Simulation summary

We ran r2SCAN meta-GGA on trigonal SrY₃Al₈ [P3m1, trigonal] and found that its ε_1 at 633 nm is 1.7 and its optical dielectric constant (imaginary part, 633 nm) is 25.